Task: estimate the r2SCAN with HSE06 band edges result for a H interstitial in orthorhombic perovskite lanthanum gallate.
Answer: (+1/-1) CTL above the VBM 4.16 eV and (+1/-1) CTL below the CBM 1.26 eV

Q: What does r²SCAN give for a (11-2)-oriented Ba₂Ca(BO₃)₂ surface (C2/m, no. 12) (outermost layer O, subsurface O and Ba)?
A: The ESS − EV (filled surface states) is 0.21 eV and the isotropic surface stress f (tensile positive) is -0.1 N/m.